r²SCAN+rVV10 run on Zr(0001) on GaPO₄(0001) finished: interfacial dipole = 1.08 eV
r²SCAN+SOC run on Ta3AlC2 [P63/mmc], holes (remark: The undoped crystal's own electrons and holes change the coefficient by 10 μV/K or more up to 10²⁰ per cm³ at 300 K, up to 10²¹ at 600 K and up to 10²¹ at 900 K, and the second set's often at heavier doping and lower temperature too. Those values, of which some even have their sign reversed, hang on the overlap, and on giving electrons and holes the same relaxation time. r2SCAN can close a real gap. HSE06 gives these bands no gap) finished: peak τ-scaled power factor σS²/τ at 300 K = 12 ×10¹⁰ W/(m K² s), peak τ-scaled power factor σS²/τ at 600 K = 31 ×10¹⁰ W/(m K² s), peak τ-scaled power factor σS²/τ at 900 K = 29 ×10¹⁰ W/(m K² s)
r²SCAN run on Hf₄CoAu [P4/mmm] finished: EFG Vzz (Au) = -20.7 ×10²¹ V/m², (Vxx − Vyy)/Vzz at the Au site = 0.00
r²SCAN run on Mg2Zr2Zn [I4/mmm] finished: universal anisotropy = 1.5
HSE06 run on Sr₄PaN₄ [C2/m] finished: calculated direct band gap = 1.44 eV, calculated band gap including spin-orbit coupling = 1.38 eV
HSE06 run on Cu₃MoS₄ [P-43m] finished: calculated energy gap = 0.26 eV
r²SCAN run on BaPdAuGaSn [P4/nmm], 197Au Mössbauer parameters finished: QS(Au) = -1.32 mm/s, EFG Vzz (Au) = -12.4 ×10²¹ V/m², (Vxx − Vyy)/Vzz at the Au site = 0.00
HSE06 run on Tl₂HfSe₃ [P2₁/m], Nb-on-Hf substitution finished: (+/0) level relative to the valence band maximum = 0.11 eV, (+/0) level's depth below the conduction band minimum = 0.91 eV, (0/-) level relative to the valence band maximum = 0.65 eV, (0/-) level's depth below the conduction band minimum = 0.38 eV